Simulation summary

[r2SCAN on r2SCAN+rVV10 geometries] Ru(0001), with a full layer of H in fcc hollows, reacted HCHO (turned into CH3O (with H from the slab, on Ru)), coverage 0.99 per nm² (remark: other products may be lower): work function with the adsorbate present = 4.42 eV
[r2SCAN on r2SCAN+rVV10 geometries] pristine Mo(110), adsorbed product of the step BCl3 → BCl2* + Cl*, coverage 0.89 × 10¹⁴ cm⁻² (remark: the product may have lower forms): work function with the adsorbate present = 4.49 eV
[r2SCAN on r2SCAN+rVV10 geometries] bare RuAl(110) surface, intact adsorbed NiCp2, coverage 1.00 × 10¹⁴ cm⁻² (remark: partly dissociated, with a bond stretched by over 18%): work function with the adsorbate present = 3.68 eV
[r2SCAN on r2SCAN+rVV10 geometries] Ir(111), with a quarter layer of O in fcc hollows (2×2), reacted TaCl5 (split into Cl4Ta (on Ir and O) and Cl (on Ir)), coverage 0.98 per nm² (remark: other products may be lower): work function with the adsorbate present = 6.20 eV